Formula	Case	Theory	Remark	Result
a-InGaZnO$_4$ at a low density of 4.75 g/cm³	In atom (with a share of the trapped electrons; neighbours O at 2.20 and 2.35 Å; nearest metal Zn at 3.32 Å; 3.19 Å from the defect) at interstitial H (charge -1; as a hydroxyl; nearest metals Ga at 2.5 Å, Zn at 2.5 Å, Ga at 2.9 Å, Zn at 2.9 Å and Zn at 3.2 Å)	HSE06 ΔSCF on r²SCAN geometries	not checked against measurements; a learned potential made the glass; metals trap two of the electrons, and in HSE06 such forms are almost never as stable as charge +1; includes a lasting rearrangement of the glass; without the cell's charged background, about 0.2 eV higher per unit of positive charge	XPS chemical shift ΔE$_b$ of the In 3d level relative to its mean in the defect-free film -0.36 eV
gas-phase reaction Se(OiPr)2 + NH3 → Se(NH2)(OiPr) + iPrOH	-	r²SCAN-D4//ωB97M-V	not checked against measurements; the barrier from the reactants' complex may be much higher	H$_{TS}$ − ΣH(separated reactants) at 298 K, one step 118.2 kJ mol⁻¹
tetragonal (P42/nmc) Hf$_{0.5}$Zr$_{0.5}$O$_2$ doped with 18.8 at.% Ti (cation basis)	stress-free, one quasi-random Hf13Zr13Ti6O64 cell	r²SCAN+rVV10	the tetragonal cell is distorted, and is tetragonal only on average	effective coordination number around Ti 5.0; average bond length of Ti 1.934 Å; effective coordination number around Hf 6.3; average bond length of Hf 2.114 Å; effective coordination number around Zr 6.4; average bond length of Zr 2.133 Å
surface reaction Ti(CH$_3$)Cl$_3$* → Ti(CH$_3$)Cl$_2$* + Cl* on the Al-terminated γ-TiAl(110) surface	-	harmonic transition-state theory on optB88-vdW//rev-vdW-DF2	the same calculation in rev-vdW-DF2 missed its lab check on barriers	log10 of the forward rate coefficient in s⁻¹ at 200 °C 7.9; log10 of the forward rate coefficient in s⁻¹ at 300 °C 8.9; log10 of the forward rate coefficient in s⁻¹ at 400 °C 9.6; log10 of the site-normalized backward rate constant in s⁻¹ at unit coverages, 300 °C 12.1; log10 of the reactive sticking coefficient at 300 °C 0.0